Simulation summary

Crystal; Symmetry; Functional; Remark; Result
ZrInCuS3; Cmcm; HSE06 + spin-orbit coupling; -; "a-axis electrical conductivity per relaxation time σ/τ of the undoped material at 600 K 0.00020 ×10¹⁸ per Ω m s; a-axis electrical conductivity per relaxation time σ/τ of the undoped material at 900 K 0.016 ×10¹⁸ per Ω m s; ratio of b-axis electrical conductivity to relaxation time at 600 K without doping 0.00011 ×10¹⁸ per Ω m s; ratio of b-axis electrical conductivity to relaxation time at 900 K without doping 0.0080 ×10¹⁸ per Ω m s; σc/τ (undoped, 600 K) 0.00013 ×10¹⁸ per Ω m s; σc/τ (undoped, 900 K) 0.0089 ×10¹⁸ per Ω m s"
Mg4BaGe3; P4/mmm; r2SCAN + spin-orbit coupling; The undoped crystal's own electrons and holes change the coefficient by 10 μV/K or more up to 10²⁰ per cm³ at 300 K, up to 10²¹ at 600 K and up to 10²¹ at 900 K, and the second set's often at heavier doping and lower temperature too. Those values hang on the overlap, and on giving electrons and holes the same relaxation time. r2SCAN can close a real gap. HSE06 gives these bands no gap; "a-axis electrical conductivity per relaxation time σ/τ of the undoped material at 300 K 24 ×10¹⁸ per Ω m s; a-axis electrical conductivity per relaxation time σ/τ of the undoped material at 600 K 30 ×10¹⁸ per Ω m s; a-axis electrical conductivity per relaxation time σ/τ of the undoped material at 900 K 38 ×10¹⁸ per Ω m s; σc/τ (undoped, 300 K) 22 ×10¹⁸ per Ω m s; σc/τ (undoped, 600 K) 24 ×10¹⁸ per Ω m s; σc/τ (undoped, 900 K) 28 ×10¹⁸ per Ω m s"
MgCaBaP2; Cmc21; r2SCAN + spin-orbit coupling; The undoped crystal's own electrons and holes change the coefficient by 10 μV/K or more up to 10¹⁸ per cm³ at 900 K, and the second set's often at heavier doping and lower temperature too. Those values hang on the gap, and on giving electrons and holes the same relaxation time. r2SCAN usually makes a gap too narrow. HSE06 gives these bands a gap of 1.38 eV; "ratio of electrical conductivity to relaxation time at 600 K without doping 0.00013 ×10¹⁸ per Ω m s; ratio of electrical conductivity to relaxation time at 900 K without doping 0.0075 ×10¹⁸ per Ω m s"
PbCuEr; P63mc; r2SCAN + spin-orbit coupling; The undoped crystal's own electrons and holes change the coefficient by 10 μV/K or more up to 10²⁰ per cm³ at 300 K, up to 10²¹ at 600 K and up to 10²¹ at 900 K, and the second set's often at heavier doping and lower temperature too. Those values, of which some even have their sign reversed, hang on the overlap, and on giving electrons and holes the same relaxation time. r2SCAN can close a real gap. In the DFT code and without spin-orbit coupling, HSE06 gives these bands no gap; "a-axis electrical conductivity per relaxation time σ/τ of the undoped material at 300 K 100 ×10¹⁸ per Ω m s; a-axis electrical conductivity per relaxation time σ/τ of the undoped material at 600 K 100 ×10¹⁸ per Ω m s; a-axis electrical conductivity per relaxation time σ/τ of the undoped material at 900 K 100 ×10¹⁸ per Ω m s; σc/τ (undoped, 300 K) 36 ×10¹⁸ per Ω m s; σc/τ (undoped, 600 K) 37 ×10¹⁸ per Ω m s; σc/τ (undoped, 900 K) 39 ×10¹⁸ per Ω m s"
SnAg2BaS4; I222; r2SCAN + spin-orbit coupling; The undoped crystal's own electrons and holes change the coefficient by 10 μV/K or more up to 10¹⁸ per cm³ at 900 K, and the second set's often at heavier doping and lower temperature too. Those values hang on the gap, and on giving electrons and holes the same relaxation time. r2SCAN usually makes a gap too narrow. HSE06 gives these bands a gap of 1.38 eV; "ratio of electrical conductivity to relaxation time at 600 K without doping 0.0010 ×10¹⁸ per Ω m s; ratio of electrical conductivity to relaxation time at 900 K without doping 0.025 ×10¹⁸ per Ω m s"
InCdAsS; R3m; HSE06 + spin-orbit coupling; -; "ratio of electrical conductivity to relaxation time at 600 K without doping 0.0011 ×10¹⁸ per Ω m s; ratio of electrical conductivity to relaxation time at 900 K without doping 0.027 ×10¹⁸ per Ω m s"
Ca6Ge2NF; Fm-3m; r2SCAN + spin-orbit coupling; The undoped crystal's own electrons and holes change the coefficient by 10 μV/K or more up to 10¹⁸ per cm³ at 600 K and up to 10¹⁹ at 900 K, and the second set's often at heavier doping and lower temperature too. Those values hang on the gap, and on giving electrons and holes the same relaxation time. r2SCAN usually makes a gap too narrow. HSE06 gives these bands a gap of 0.66 eV; "ratio of electrical conductivity to relaxation time at 300 K without doping 0.00078 ×10¹⁸ per Ω m s; ratio of electrical conductivity to relaxation time at 600 K without doping 0.10 ×10¹⁸ per Ω m s; ratio of electrical conductivity to relaxation time at 900 K without doping 0.67 ×10¹⁸ per Ω m s"
HgAg2SiTeS3; Cm; r2SCAN + spin-orbit coupling; The undoped crystal's own electrons and holes change the coefficient by 10 μV/K or more up to 10¹⁸ per cm³ at 600 K and up to 10¹⁹ at 900 K, and the second set's often at heavier doping and lower temperature too. Those values, of which some even have their sign reversed, hang on the gap, and on giving electrons and holes the same relaxation time. r2SCAN usually makes a gap too narrow. HSE06 gives these bands a gap of 1.09 eV; "ratio of electrical conductivity to relaxation time at 300 K without doping 3.7e-05 ×10¹⁸ per Ω m s; ratio of electrical conductivity to relaxation time at 600 K without doping 0.023 ×10¹⁸ per Ω m s; ratio of electrical conductivity to relaxation time at 900 K without doping 0.24 ×10¹⁸ per Ω m s"